- Ga<sub>2</sub>Zn<sub>2</sub>YNa (#164): SevenNet-l3i5 (machine-learned potential) lowest zone-center optical phonon frequency (negative if imaginary) 84.89 1/cm
- Ba2FePbO6 (Fm-3m): DFT (PBEsol) (remark: not the ground state) mass per unit volume 7.688 g/cm^3, a 8.181 Å, average nearest-neighbor distance at the 8-coordinate Ba site 2.897 Å